optB88-vdW run on rhombohedral Y₂MnSnO₆ [R3], neutral Hᵢ defect, 40-atom host supercell, chemical potentials taken from the elemental phases (remark: doubtful: it includes the strain energy of another functional's geometry) finished: E_f = 1.35 eV
r2SCAN+rVV10 run on tetragonal K₃NiO₂ [P4₂/mnm], (1 0 0) face, t_film = 9.0 Å finished: ionisation energy = 1.90 eV
PBEsol run on tetragonal La₅AgIn₄ [P4/mmm], (1 0 1) face, t_film = 10.9 Å finished: N(E) within ~0.2 eV of E_F = 1.187 states/eV per atom
r2SCAN+SOC run on orthorhombic Sc₄AuGa₃ [Pmm2], neutral Scᵢ defect, 32-atom host supercell, chemical potentials taken from the elemental phases (remark: doubtful: it includes the strain energy of another functional's geometry) finished: E_f = 3.12 eV
PBEsol run on hexagonal Mg₂Al₃B₁₀ [P6/mmm], P_{B} defect (site 2 of 3), with 10% phosphorus finished: N(E) within ~0.4 eV of E_F = 0.128 states/eV per atom
rev-vdW-DF2 run on orthorhombic Al₂B₃As₃Sb₂ [Imm2], (0 1 0) face, t_film = 5.6 Å (remark: doubtful: the cells may differ in a second way, such as a distortion that only some of them made, so their differences needn't come from the stated change) finished: work function φ = 4.71 eV
WC run on orthorhombic SrBi₂S₄ [Cmcm], As_{S} defect (next to 4 Bi), with 12.5% arsenic finished: total spin magnetic moment of the cell = 0.946 μ_B, maximum local spin moment = 0.428 μ_B
r2SCAN run on hexagonal ordered NaSe₀.₅S₀.₅ [P6₃mc] finished: ΔH_f = -1.00 eV per atom
BLYP run on tetragonal Ir₂PtNiAl₄ [P4mm] finished: N(E) within ~0.4 eV of E_F = 0.286 states/eV per atom
SevenNet-0 (machine-learned potential) run on rhombohedral Ru₂CoNi₂Al₃ [R3m], (112̄0) face, t_film = 8.2 Å finished: γ_surf = 1.86 J/m2
SevenNet-0 (machine-learned potential) run on KPO2F2 [Pnma], Si substituting for P, 1 in 4 finished: substitution energy E_sub = 0.90 eV
PBEsol run on Ba3Pt4Zn7 [P-1], neutral Zn-on-Pt antisite (7-fold site), 28-atom cell, from the pure elements finished: E_f = 1.46 eV